With DFT-LDA, we obtain for Hf3TiS8 in R-3m a computed electronic band gap of 0.2 eV.
With DFT (PBEsol), we obtain for Au5Ag4 in I4/mmm a formation energy per atom of 0.0 eV per atom.
With DFT-LDA, we obtain for CuCoPtPd in Pmmm a total magnetic moment per atom of 0.6 μB per atom.
With PBEsol+D3(BJ), we obtain for AgHg2GaTe4 in I-42m (-1.5% biaxial strain in the (001) plane) an E(ε) − E(0) of 2.433 meV atom⁻¹ and an average in-plane stress (tensile positive) of -0.724 GPa.
With OFR2, we obtain for Zr2TaTe6 in C2/m a density of states within about 0.2 eV of the Fermi energy of 0.465 states/eV per atom.
With DFT (PBEsol), we obtain for GaScO3 in R3m (constrained to the GaAlO3 lattice) a C11 of 349.5 GPa, a C12 of 342.3 GPa, a C13 of 259.5 GPa, a C33 of 480.3 GPa and a C44 of -112.2 GPa.
With PBEsol+DMFT, we obtain for LiMgLa2Ru2Si4 in C222 (+1.5% isotropic strain within the (001) plane) a max. long-lived d moment (PM state) of 0.187 Bohr magnetons, an instantaneous d-shell moment (maximum over sites) of 1.483 Bohr magnetons and a quasiparticle mass renormalization of 1.111.
Calculations on Hf2Te3SCl4 in Cm with HSE06+D3 yield a computed electronic band gap of 1.4 eV.
With r2SCAN+D3(BJ), we obtain for C4H9PO4S in Pc (+1% [001] uniaxial strain) a cell parameter a of 7.101 angstrom, a lattice parameter b of 5.069 angstrom, a cell parameter along the c axis of 13.18 angstrom, a density of 1.507 g/cm^3, a mean distance to the closest neighbouring atom of 1.246 angstrom and a minimum first-shell coordination distance d_min of S of 1.798 angstrom.
Calculations on Zn3N2 in R-3c with MN15-L yield a density of states within about 0.2 eV of the Fermi energy of 0.038 states/eV per atom.
Calculations on LaFe4Al8 in I4/mmm (at 5 GPa) with DFT (PBEsol) yield a C13 of 65.47 GPa, a C33 of 316.0 GPa, a C44 of 78.82 GPa, a maximum site-projected spin moment of 1.421 Bohr magnetons, a polycrystalline Poisson's ratio ν (Hill average) of 0.228 and a longitudinal wave velocity of the polycrystalline aggregate of 7.252 km s⁻¹.
Calculations on MoZrCN in P4mm with PET-OMat-S (machine-learned potential) yield a volume per atom of 11 A^3/atom.
Calculations on LiCd2GaSe4 in I-4 with HSE06 hybrid DFT yield a volume per atom of 26 A^3/atom.
Calculations on Na2SiMoN4 in I-4 (+4.5% equibiaxial strain in (001), other strain components zero) with mTASK yield a computed direct gap E_g,dir of 3.302 eV.
Calculations on FeTlAl in I4mm with DFT-LDA (remark: doubtful) yield a volume per atom of 15 A^3/atom.
Calculations on AsAl3N3Sb in Cm with r2SCAN+SOC yield a density of states within about 0.2 eV of the Fermi energy of 0.050 states/eV per atom.